r²SCAN predicts that Ta2Mo3IrAl2 (space group P4mm) has a formation energy of -0.26 eV atom⁻¹.
GGA-PBEsol gives GdGa3O6 (space group C2/m) a formation energy of -2.25 eV atom⁻¹.
r2SCAN+D3(BJ) gives CN (space group Pnnm) a formation energy of 0.31 eV atom⁻¹.
LDA gives Fe4ZnGa3Al4 (space group Imm2) (remark: doubtful: it includes the strain energy of another functional's geometry) a formation energy of -0.25 eV atom⁻¹.
rVV10 gives Sr2IrNi (space group R3m) a formation energy of -0.23 eV atom⁻¹.
r²SCAN gives NbInO4 (space group I-4m2) a formation energy of -2.47 eV atom⁻¹.
GGA-PBEsol gives In3Pd2Pt (space group P4/mmm) a formation energy of -0.49 eV atom⁻¹.
RPA@r2SCAN gives TaVCO (space group P-6m2) a formation energy of -0.86 eV atom⁻¹.
GGA-PBEsol predicts that GaCuHf (space group Immm) has a formation energy of -0.38 eV atom⁻¹.
HSE predicts that BeCd3SeTe3 (space group Pmm2) has a formation energy of -0.59 eV atom⁻¹.
GGA-PBEsol predicts that Mn2Co3Ga (space group Cmmm) has a formation energy of -0.13 eV atom⁻¹.
RPA@r2SCAN predicts that wurtzite MgSe (space group P63mc) has a formation energy of -1.52 eV atom⁻¹. In the lab, MgSe (NaCl type (B1), Fm-3m) shows a formation enthalpy of -272 kJ/mol (298 K).
r2SCAN+rVV10 gives HgCdMgSe3 (space group Imm2) (remark: doubtful: it includes the strain energy of another functional's geometry) a formation energy of -0.79 eV atom⁻¹.
PET-OMat-S (machine-learned potential) predicts that Mo5Al (space group Cmmm) has a formation energy of -0.05 eV atom⁻¹.
r²SCAN gives Co4Zn (space group I4/m) a formation energy of 0.02 eV atom⁻¹.
r²SCAN predicts that Mo2WC3 (space group Cm) has a formation energy of -0.22 eV atom⁻¹.
SCAN gives Cu2TlKBr4 (space group I222) (remark: doubtful: it includes the strain energy of another functional's geometry) a formation energy of -0.96 eV atom⁻¹.
GGA-PBEsol gives ThCs2Br2Cl3I (space group Fmm2) a formation energy of -2.03 eV atom⁻¹.
r²SCAN gives ZnRu2V (space group P4/mmm) a formation energy of -0.30 eV atom⁻¹.
OFR2 predicts that RhPt3Mo4 (space group Cmm2) (remark: doubtful: it includes the strain energy of another functional's geometry) has a formation energy of -0.33 eV atom⁻¹.
r²SCAN gives MgRb2C2O6 (space group R-3m) a formation energy of -2.05 eV atom⁻¹.
HSE gives AlIn4As5 (space group Imm2) a formation energy of -0.41 eV atom⁻¹.
BLYP gives PtZrHfTeS5 (space group Cm) (remark: doubtful: it includes the strain energy of another functional's geometry) a formation energy of -1.09 eV atom⁻¹.
GGA-PBEsol gives SnZnTeO6 (space group P312) a formation energy of -1.30 eV atom⁻¹.
PET-MAD-S 1.6 (machine-learned potential) gives Hf5Mo (space group Cmmm) a formation energy of -0.02 eV atom⁻¹.
SevenNet-0 (machine-learned potential) gives TbSF (space group P4/nmm) a formation energy of -3.01 eV atom⁻¹.
r²SCAN predicts that SnZnSbP (space group Cc) has a formation energy of -0.16 eV atom⁻¹.
GGA-PBEsol predicts that LaCaNO (space group R3m) has a formation energy of -2.19 eV atom⁻¹.
LDA gives VMoHfN3 (space group Imm2) (remark: doubtful: it includes the strain energy of another functional's geometry) a formation energy of -1.57 eV atom⁻¹.
PET-OMAD-S (machine-learned potential) predicts that Cd2MgSTe2 (space group Cm) has a formation energy of -0.62 eV atom⁻¹.
r²SCAN predicts that AgCdCl3 (space group C2/m) has a formation energy of -1.06 eV atom⁻¹.
SevenNet-0 (machine-learned potential) gives Zn2BeMgTe4 (space group P3m1) a formation energy of -0.54 eV atom⁻¹.